an optimally tuned hybrid (PBE-based, with a spin-orbit correction) predicts that vacancy-ordered double perovskite Rb2SnBr6 has a theoretical Eg,dir − Eg,fund (OT hybrid functional) of 0.00 eV.
an optimally tuned hybrid (PBE-based, with a spin-orbit correction) predicts that Tl2AgGaF6 (Fm-3m, no. 225) has a theoretical Eg,dir − Eg,fund (OT hybrid functional) of 0.00 eV.
an optimally tuned hybrid (PBE-based) gives MgSiF6 (R-3, no. 148) a theoretical Eg,dir − Eg,fund (OT hybrid functional) of 0.00 eV, an optimally tuned αSR of 48.1 % and a ⟨r²⟩ − ⟨r⟩² of the Wannier function used for tuning of 0.53 Å².
an optimally tuned hybrid (PBE-based, with a spin-orbit correction) gives CdGeN2 (Pca21) a theoretical Eg,dir − Eg,fund (OT hybrid functional) of 0.02 eV.
an optimally tuned hybrid (PBE-based, with a spin-orbit correction) gives Tl2HfF6 (C2/c) a theoretical Eg,dir − Eg,fund (OT hybrid functional) of 0.06 eV.
an optimally tuned hybrid (PBE-based) gives CaB4O7 (Pnma, no. 62) a theoretical Eg,dir − Eg,fund (OT hybrid functional) of 0.28 eV, an optimally tuned αSR of 36.0 % and a ⟨r²⟩ − ⟨r⟩² of the Wannier function used for tuning of 0.82 Å².
an optimally tuned hybrid (PBE-based, with a spin-orbit correction) gives I-Cu2WS4 a theoretical Eg,dir − Eg,fund (OT hybrid functional) of 0.33 eV.
an optimally tuned hybrid (PBE-based, with a spin-orbit correction) predicts that Li2BaSiSe4 (Ama2) has a theoretical Eg,dir − Eg,fund (OT hybrid functional) of 0.12 eV.
an optimally tuned hybrid (PBE-based, with a spin-orbit correction) gives Cs2MgSiTe4 (I-42m, no. 121) a theoretical Eg,dir − Eg,fund (OT hybrid functional) of 0.47 eV.
an optimally tuned hybrid (PBE-based, with a spin-orbit correction) gives matlockite-type PbBrF a theoretical Eg,dir − Eg,fund (OT hybrid functional) of 0.00 eV.
an optimally tuned hybrid (PBE-based, with a spin-orbit correction) predicts that Tl3SbS3 (R3m, no. 160) has a theoretical Eg,dir − Eg,fund (OT hybrid functional) of 0.25 eV.
an optimally tuned hybrid (PBE-based) gives Na2BeO2 (Ibam) a theoretical Eg,dir − Eg,fund (OT hybrid functional) of 0.24 eV, an optimally tuned αSR of 34.4 % and a ⟨r²⟩ − ⟨r⟩² of the Wannier function used for tuning of 0.93 Å².
an optimally tuned hybrid (PBE-based, with a spin-orbit correction) gives RbCdIn2P3 (P4_2/mmc, no. 131) a theoretical Eg,dir − Eg,fund (OT hybrid functional) of 0.00 eV.
an optimally tuned hybrid (PBE-based, with a spin-orbit correction) predicts that RbBePO4 (Pna2_1, no. 33) has a theoretical Eg,dir − Eg,fund (OT hybrid functional) of 0.00 eV.
an optimally tuned hybrid (PBE-based) predicts that magnesite (MgCO3) has a theoretical Eg,dir − Eg,fund (OT hybrid functional) of 0.47 eV, an optimally tuned αSR of 36.6 % and a ⟨r²⟩ − ⟨r⟩² of the Wannier function used for tuning of 1.64 Å².
an optimally tuned hybrid (PBE-based) gives MgSiO3 (Pna2_1, no. 33) a theoretical Eg,dir − Eg,fund (OT hybrid functional) of 0.00 eV, an optimally tuned αSR of 37.8 % and a ⟨r²⟩ − ⟨r⟩² of the Wannier function used for tuning of 0.82 Å².
an optimally tuned hybrid (PBE-based) gives NaScS2 (R-3m, no. 166) a theoretical Eg,dir − Eg,fund (OT hybrid functional) of 0.99 eV, an optimally tuned αSR of 31.7 % and a ⟨r²⟩ − ⟨r⟩² of the Wannier function used for tuning of 2.16 Å².
an optimally tuned hybrid (PBE-based, with a spin-orbit correction) gives TlSr2TaO6 (P2_1/c, no. 14) a theoretical Eg,dir − Eg,fund (OT hybrid functional) of 0.41 eV.
an optimally tuned hybrid (PBE-based, with a spin-orbit correction) predicts that delafossite CuAlO2 (R-3m, no. 166) has a theoretical Eg,dir − Eg,fund (OT hybrid functional) of 0.42 eV.
an optimally tuned hybrid (PBE-based, with a spin-orbit correction) gives Ba5H8Cl2 (R3m, no. 160) a theoretical Eg,dir − Eg,fund (OT hybrid functional) of 1.03 eV.
an optimally tuned hybrid (PBE-based) gives CaSiN2 (I-42d, no. 122) a theoretical Eg,dir − Eg,fund (OT hybrid functional) of 0.15 eV, an optimally tuned αSR of 24.4 % and a ⟨r²⟩ − ⟨r⟩² of the Wannier function used for tuning of 1.61 Å².
an optimally tuned hybrid (PBE-based, with a spin-orbit correction) predicts that BaB4O7 (Pmn21) has a theoretical Eg,dir − Eg,fund (OT hybrid functional) of 0.37 eV.
an optimally tuned hybrid (PBE-based, with a spin-orbit correction) gives Rb2KYBr6 (P21/c) a theoretical Eg,dir − Eg,fund (OT hybrid functional) of 0.00 eV.
an optimally tuned hybrid (PBE-based) predicts that beta-Ca3N2 has a theoretical Eg,dir − Eg,fund (OT hybrid functional) of 0.12 eV, an optimally tuned αSR of 15.2 % and a ⟨r²⟩ − ⟨r⟩² of the Wannier function used for tuning of 2.03 Å².